Simulation summary

BaHgS₂ [Pmc2₁] / DFT (r2SCAN) / incompressibility: 39 GPa
CoCu₂O₅Si [P2₁] / r²SCAN+U / incompressibility: 124 GPa
Sc4Co3Ru [P4/mmm] / DFT (r2SCAN) / incompressibility: 106 GPa
ordered CdTe₀.₂₅S₀.₇₅ [R3m] / DFT (r2SCAN) / incompressibility: 53 GPa
AlCrCl6 [C2] / r²SCAN+U+rVV10 / incompressibility: 24 GPa
BiGa2S4 [P4/nnc] / r²SCAN+rVV10 / incompressibility: 28 GPa
CaCuP [P6₃/mmc] / DFT (r2SCAN) / incompressibility: 80 GPa
ruthenium(VI) oxide (RuO₃) [P6₃22] / DFT (r2SCAN) / incompressibility: 176 GPa